First-principles data

Ca2Y3S6 (C2/m); r²SCAN; Im ε_inter at ħω = 0.5 eV: 0.64; Im ε_inter at ħω = 0.75 eV: 0.18; Im ε_inter at ħω = 1 eV: 0.06; Im ε_inter at ħω = 1.25 eV: 0.03; Im ε_inter at ħω = 1.5 eV: 0.07; Im ε_inter at ħω = 2 eV: 0.17
ordered Sr0.5Ca0.5LaS2 (P2/m); r2SCAN+rVV10; Im ε_inter at ħω = 3 eV: 0.94; Im ε_inter at ħω = 5 eV: 3.4
ScAuP2 (P4/nmm); r²SCAN; Im ε_inter at ħω = 3 eV: 16; Im ε_inter at ħω = 5 eV: 7.8
Pd2Pt5Ag (Pbam); r²SCAN; Im ε_inter at ħω = 0.5 eV: 183; Im ε_inter at ħω = 0.75 eV: 97; Im ε_inter at ħω = 1 eV: 60; Im ε_inter at ħω = 1.25 eV: 41; Im ε_inter at ħω = 1.5 eV: 32; Im ε_inter at ħω = 2 eV: 20
Ca2Zn2Al (Immm); r²SCAN; Im ε_inter at ħω = 0.5 eV: 30; Im ε_inter at ħω = 0.75 eV: 34; Im ε_inter at ħω = 1 eV: 42; Im ε_inter at ħω = 1.25 eV: 39; Im ε_inter at ħω = 1.5 eV: 29; Im ε_inter at ħω = 2 eV: 15
Ag2Zn8Al (C2/m); r²SCAN; Im ε_inter at ħω = 0.5 eV: 158; Im ε_inter at ħω = 0.75 eV: 108; Im ε_inter at ħω = 1 eV: 61; Im ε_inter at ħω = 1.25 eV: 40; Im ε_inter at ħω = 1.5 eV: 29; Im ε_inter at ħω = 2 eV: 15
YScPd14 (P4/mmm); r²SCAN; Im ε_inter at ħω = 3 eV: 13; Im ε_inter at ħω = 5 eV: 6.6
YPdPt4Al2 (I4/mmm); r²SCAN; Im ε_inter at ħω = 0.5 eV: 17; Im ε_inter at ħω = 0.75 eV: 27; Im ε_inter at ħω = 1 eV: 27; Im ε_inter at ħω = 1.25 eV: 22; Im ε_inter at ħω = 1.5 eV: 29; Im ε_inter at ħω = 2 eV: 23
TaW (Pm-3m); r²SCAN; Im ε_inter at ħω = 3 eV: 17; Im ε_inter at ħω = 5 eV: 22
RhGaGe2 (Cmcm); r²SCAN; Im ε_inter at ħω = 3 eV: 20; Im ε_inter at ħω = 5 eV: 14
Mg5Pd10Si16 (F-43m); r²SCAN; Im ε_inter at ħω = 0.5 eV: 36; Im ε_inter at ħω = 0.75 eV: 12; Im ε_inter at ħω = 1 eV: 15; Im ε_inter at ħω = 1.25 eV: 21; Im ε_inter at ħω = 1.5 eV: 23; Im ε_inter at ħω = 2 eV: 22
BaCaGe3 (Cmcm); r²SCAN; Im ε_inter at ħω = 3 eV: 12; Im ε_inter at ħω = 5 eV: 6.9
Ca3Pd2Zn2P4 (P-3m1); r²SCAN; Im ε_inter at ħω = 0.5 eV: 0.58; Im ε_inter at ħω = 0.75 eV: 5.9; Im ε_inter at ħω = 1 eV: 10; Im ε_inter at ħω = 1.25 eV: 3.7; Im ε_inter at ħω = 1.5 eV: 1.7; Im ε_inter at ħω = 2 eV: 9.2
Ba2FeO4 (I4/mmm); r2SCAN+U; Im ε_inter at ħω = 3 eV: 4.6; Im ε_inter at ħω = 5 eV: 1.1
CuSnTe2 (P2/m); r2SCAN+rVV10; Im ε_inter at ħω = 3 eV: 18; Im ε_inter at ħω = 5 eV: 8.3
K3PtP2 (C2/c); r2SCAN+rVV10; Im ε_inter at ħω = 0.5 eV: 0.25; Im ε_inter at ħω = 0.75 eV: 0.07; Im ε_inter at ħω = 1 eV: 0.46; Im ε_inter at ħω = 1.25 eV: 0.90; Im ε_inter at ħω = 1.5 eV: 1.5; Im ε_inter at ħω = 2 eV: 5.2
La6AsS5 (C2/m); r2SCAN+rVV10; Im ε_inter at ħω = 3 eV: 3.8; Im ε_inter at ħω = 5 eV: 3.9
La3RhNTe (P2_1/m); r2SCAN+rVV10; Im ε_inter at ħω = 0.5 eV: 6.0; Im ε_inter at ħω = 0.75 eV: 9.4; Im ε_inter at ħω = 1 eV: 5.0; Im ε_inter at ħω = 1.25 eV: 6.3; Im ε_inter at ħω = 1.5 eV: 6.1; Im ε_inter at ħω = 2 eV: 7.2
TiTaW3 (Cm); r²SCAN; Im ε_inter at ħω = 3 eV: 18; Im ε_inter at ħω = 5 eV: 20
Y2MgCBi (P4/mmm); r²SCAN; Im ε_inter at ħω = 0.5 eV: 2.5; Im ε_inter at ħω = 0.75 eV: 10; Im ε_inter at ħω = 1 eV: 13; Im ε_inter at ħω = 1.25 eV: 12; Im ε_inter at ħω = 1.5 eV: 14; Im ε_inter at ħω = 2 eV: 11
Ta3Al (Pm-3n); r²SCAN; Im ε_inter at ħω = 3 eV: 15; Im ε_inter at ħω = 5 eV: 9.6
CaRuIrSi2 (I-4m2); r²SCAN; Im ε_inter at ħω = 0.5 eV: 26; Im ε_inter at ħω = 0.75 eV: 19; Im ε_inter at ħω = 1 eV: 14; Im ε_inter at ħω = 1.25 eV: 16; Im ε_inter at ħω = 1.5 eV: 17; Im ε_inter at ħω = 2 eV: 17
ZrPd4Zn3 (R-3m); r²SCAN; Im ε_inter at ħω = 0.5 eV: 69; Im ε_inter at ħω = 0.75 eV: 47; Im ε_inter at ħω = 1 eV: 26; Im ε_inter at ħω = 1.25 eV: 19; Im ε_inter at ħω = 1.5 eV: 12; Im ε_inter at ħω = 2 eV: 15
Ca2LaGe4 (Immm); r²SCAN; Im ε_inter at ħω = 3 eV: 17; Im ε_inter at ħω = 5 eV: 6.7